DFT results

formula, space group, functional, result
NbSiBi, P4/nmm, PET-MAD-S 1.6 (machine-learned potential), single-crystal elastic constant C44 98.69 GPa; ν (Hill average) 0.251; longitudinal acoustic velocity (polycrystalline average) 4.649 km s⁻¹; S-wave velocity of the polycrystalline material 2.679 km s⁻¹; elastic-constant Debye temperature TD 328.6 K
Bi1 O6 Sr2 Ta1, R-3, SevenNet-0 (machine-learned potential), single-crystal elastic constant C44 41.10 GPa; maximum zone-centre phonon frequency ω_max of the modelled cell 727.5 cm^-1; ν (Hill average) 0.342; longitudinal acoustic velocity (polycrystalline average) 5.122 km s⁻¹; S-wave velocity of the polycrystalline material 2.509 km s⁻¹; elastic-constant Debye temperature TD 338.4 K
InGa3AlAs5, R3m, PET-OMAD-S (machine-learned potential), single-crystal elastic constant C44 28.64 GPa; ν (Hill average) 0.273; empirically predicted hardness HV 4.938 GPa; longitudinal acoustic velocity (polycrystalline average) 4.556 km s⁻¹; S-wave velocity of the polycrystalline material 2.545 km s⁻¹; elastic-constant Debye temperature TD 293.0 K
MgRuNiAl, F-43m, DFT (PBEsol), single-crystal elastic constant C44 104.1 GPa; ħω_p (directional average) 5.356 eV; mean ρ0 × λ over crystal directions 10.65 10⁻¹⁶ Ω m²; ν (Hill average) 0.264; longitudinal acoustic velocity (polycrystalline average) 6.390 km s⁻¹; S-wave velocity of the polycrystalline material 3.621 km s⁻¹
As3 B1 Ga4 Sb2, R3m, PET-OMat-S (machine-learned potential), single-crystal elastic constant C44 29.09 GPa; ν (Hill average) 0.266; empirically predicted hardness HV 4.677 GPa; longitudinal acoustic velocity (polycrystalline average) 4.322 km s⁻¹; S-wave velocity of the polycrystalline material 2.440 km s⁻¹; elastic-constant Debye temperature TD 279.4 K
Ga2 S4 Sb1, I4/m, DFT (PBEsol), single-crystal elastic constant C44 6.53 GPa; ν (Hill average) 0.244; longitudinal acoustic velocity (polycrystalline average) 3.259 km s⁻¹; S-wave velocity of the polycrystalline material 1.896 km s⁻¹; elastic-constant Debye temperature TD 222.1 K
Al2 N4 Sn1 Zn1, I-4, PET-OMAD-S+D3(BJ) (machine-learned potential), single-crystal elastic constant C44 122.7 GPa; ν (Hill average) 0.294; longitudinal acoustic velocity (polycrystalline average) 7.399 km s⁻¹; S-wave velocity of the polycrystalline material 3.996 km s⁻¹; elastic-constant Debye temperature TD 586.4 K
Pd3 Pt1 Sr2, R-3m, PET-MAD-S 1.6 (machine-learned potential), single-crystal elastic constant C44 31.40 GPa; ν (Hill average) 0.327; longitudinal acoustic velocity (polycrystalline average) 3.849 km s⁻¹; S-wave velocity of the polycrystalline material 1.953 km s⁻¹; elastic-constant Debye temperature TD 239.3 K
Ba2 Fe1 Ga1, R3m, MACE-MPA-0 (machine-learned potential), single-crystal elastic constant C44 5.03 GPa; maximum zone-centre phonon frequency ω_max of the modelled cell 166.9 cm^-1; ν (Hill average) 0.287; longitudinal acoustic velocity (polycrystalline average) 2.550 km s⁻¹; S-wave velocity of the polycrystalline material 1.393 km s⁻¹; elastic-constant Debye temperature TD 135.4 K
Hf1 Mo1 Rh1 Zr1, F-43m, DFT (PBEsol), single-crystal elastic constant C44 61.63 GPa; ħω_p (directional average) 5.214 eV; mean ρ0 × λ over crystal directions 9.769 10⁻¹⁶ Ω m²; ν (Hill average) 0.311; longitudinal acoustic velocity (polycrystalline average) 5.027 km s⁻¹; S-wave velocity of the polycrystalline material 2.634 km s⁻¹
Mo1 N4 Ti1 Zr2, P3m1, PET-OMat-S (machine-learned potential), single-crystal elastic constant C44 109.7 GPa; ν (Hill average) 0.276; longitudinal acoustic velocity (polycrystalline average) 7.736 km s⁻¹; S-wave velocity of the polycrystalline material 4.306 km s⁻¹; elastic-constant Debye temperature TD 637.9 K
H2 In2 Se1 Te1, P-6m2, PET-OMat-S (machine-learned potential), single-crystal elastic constant C44 9.02 GPa; ν (Hill average) 0.395; longitudinal acoustic velocity (polycrystalline average) 2.919 km s⁻¹; S-wave velocity of the polycrystalline material 1.217 km s⁻¹; elastic-constant Debye temperature TD 153.6 K
Mo8 Ta1, I4/mmm, MACE-MPA-0 (machine-learned potential), single-crystal elastic constant C44 84.40 GPa; ν (Hill average) 0.343; longitudinal acoustic velocity (polycrystalline average) 6.480 km s⁻¹; S-wave velocity of the polycrystalline material 3.168 km s⁻¹; elastic-constant Debye temperature TD 420.8 K
Al1 Sn1 Zr6, P4/mmm, PET-OMAD-S (machine-learned potential), single-crystal elastic constant C44 59.84 GPa; ν (Hill average) 0.323; longitudinal acoustic velocity (polycrystalline average) 4.588 km s⁻¹; S-wave velocity of the polycrystalline material 2.347 km s⁻¹; elastic-constant Debye temperature TD 284.5 K
As1 Hf4 N2 S1, P-6m2, PET-OMat-S (machine-learned potential), single-crystal elastic constant C44 134.0 GPa; ν (Hill average) 0.250; longitudinal acoustic velocity (polycrystalline average) 5.157 km s⁻¹; S-wave velocity of the polycrystalline material 2.977 km s⁻¹; elastic-constant Debye temperature TD 399.6 K
LiAgSO4, I-4, MACE-MPA-0 (machine-learned potential), single-crystal elastic constant C44 11.15 GPa; ν (Hill average) 0.381; longitudinal acoustic velocity (polycrystalline average) 4.003 km s⁻¹; S-wave velocity of the polycrystalline material 1.758 km s⁻¹; elastic-constant Debye temperature TD 240.6 K
CaCu2GeSi, I4mm, MACE-MPA-0 (machine-learned potential), single-crystal elastic constant C44 49.38 GPa; ν (Hill average) 0.278; longitudinal acoustic velocity (polycrystalline average) 5.297 km s⁻¹; S-wave velocity of the polycrystalline material 2.936 km s⁻¹; elastic-constant Debye temperature TD 377.4 K
AlYZn4, P6/mmm, MACE-MPA-0 (machine-learned potential), single-crystal elastic constant C44 8.14 GPa; ν (Hill average) 0.367; longitudinal acoustic velocity (polycrystalline average) 4.166 km s⁻¹; S-wave velocity of the polycrystalline material 1.911 km s⁻¹; elastic-constant Debye temperature TD 246.0 K
Sc4CNO2, I4/mmm, MACE-MPA-0 (machine-learned potential), single-crystal elastic constant C44 131.4 GPa; ν (Hill average) 0.209; longitudinal acoustic velocity (polycrystalline average) 9.210 km s⁻¹; S-wave velocity of the polycrystalline material 5.587 km s⁻¹; elastic-constant Debye temperature TD 812.3 K
PdO2, P-3m1, PET-MAD-S 1.6+D3(BJ) (machine-learned potential), single-crystal elastic constant C44 26.00 GPa; ν (Hill average) 0.241
Be4ZnS5, R3m, SevenNet-l3i5+D3(BJ) (machine-learned potential), single-crystal elastic constant C44 38.72 GPa; ν (Hill average) 0.288; longitudinal acoustic velocity (polycrystalline average) 7.214 km s⁻¹; S-wave velocity of the polycrystalline material 3.938 km s⁻¹; elastic-constant Debye temperature TD 530.0 K
As3 Ga6 N1 P2, P3m1, PET-OMat-S (machine-learned potential), single-crystal elastic constant C44 37.19 GPa; ν (Hill average) 0.271; empirically predicted hardness HV 5.752 GPa; longitudinal acoustic velocity (polycrystalline average) 5.027 km s⁻¹; S-wave velocity of the polycrystalline material 2.818 km s⁻¹; elastic-constant Debye temperature TD 339.8 K
Ca1 Ga3 Zn1, I-4m2, PET-OMat-S (machine-learned potential), single-crystal elastic constant C44 27.42 GPa; ν (Hill average) 0.277; longitudinal acoustic velocity (polycrystalline average) 4.055 km s⁻¹; S-wave velocity of the polycrystalline material 2.251 km s⁻¹; elastic-constant Debye temperature TD 275.1 K
Co1 Cu1 Ni1, P4mm, SevenNet-0 (machine-learned potential), single-crystal elastic constant C44 68.77 GPa; ν (Hill average) 0.364; longitudinal acoustic velocity (polycrystalline average) 5.425 km s⁻¹; S-wave velocity of the polycrystalline material 2.509 km s⁻¹; elastic-constant Debye temperature TD 375.4 K
Hf2 N2 Ti1, R-3m, PET-OMAD-S (machine-learned potential), single-crystal elastic constant C44 117.9 GPa; ν (Hill average) 0.248; longitudinal acoustic velocity (polycrystalline average) 5.607 km s⁻¹; S-wave velocity of the polycrystalline material 3.248 km s⁻¹; elastic-constant Debye temperature TD 459.9 K
AsOCl, P4/nmm, SevenNet-0+D3(BJ) (machine-learned potential), single-crystal elastic constant C44 5.15 GPa; ν (Hill average) 0.297
Cu3 Ti5, P-4m2, PET-OMat-S (machine-learned potential), single-crystal elastic constant C44 45.06 GPa; ν (Hill average) 0.290; longitudinal acoustic velocity (polycrystalline average) 5.736 km s⁻¹; S-wave velocity of the polycrystalline material 3.121 km s⁻¹; elastic-constant Debye temperature TD 421.5 K
Ba2 Cd1 Fe1, R3m, MACE-MPA-0 (machine-learned potential), single-crystal elastic constant C44 3.40 GPa; maximum zone-centre phonon frequency ω_max of the modelled cell 165.2 cm^-1; ν (Hill average) 0.305; longitudinal acoustic velocity (polycrystalline average) 2.070 km s⁻¹; S-wave velocity of the polycrystalline material 1.096 km s⁻¹; elastic-constant Debye temperature TD 105.0 K
Ga1 Ni1 Ru1 Zn1, F-43m, DFT (PBEsol), single-crystal elastic constant C44 109.2 GPa; ħω_p (directional average) 5.282 eV; mean ρ0 × λ over crystal directions 11.30 10⁻¹⁶ Ω m²; ν (Hill average) 0.321; longitudinal acoustic velocity (polycrystalline average) 5.594 km s⁻¹; S-wave velocity of the polycrystalline material 2.871 km s⁻¹
C4 Mo2 Si1 Zr1, P3m1, PET-OMat-S (machine-learned potential), single-crystal elastic constant C44 67.33 GPa; ν (Hill average) 0.327; longitudinal acoustic velocity (polycrystalline average) 7.028 km s⁻¹; S-wave velocity of the polycrystalline material 3.562 km s⁻¹; elastic-constant Debye temperature TD 505.3 K
S1 Se1 Te2 Zn4, I-42m, PET-MAD-S 1.6 (machine-learned potential), single-crystal elastic constant C44 36.25 GPa; ν (Hill average) 0.288; longitudinal acoustic velocity (polycrystalline average) 4.159 km s⁻¹; S-wave velocity of the polycrystalline material 2.269 km s⁻¹; elastic-constant Debye temperature TD 258.8 K
N1 Sc1 Y2 Zn1, P4/mmm, PET-OMAD-S (machine-learned potential), single-crystal elastic constant C44 65.10 GPa; ν (Hill average) 0.214; longitudinal acoustic velocity (polycrystalline average) 5.856 km s⁻¹; S-wave velocity of the polycrystalline material 3.534 km s⁻¹; elastic-constant Debye temperature TD 433.1 K